{"compound": "AlB7P8", "space_group": "P3m1", "method": "SCAN", "remark": "doubtful: it includes the strain energy of another functional's geometry", "energy of mixing from BP and AlP in the P63mc structure [meV/atom]": 153.6}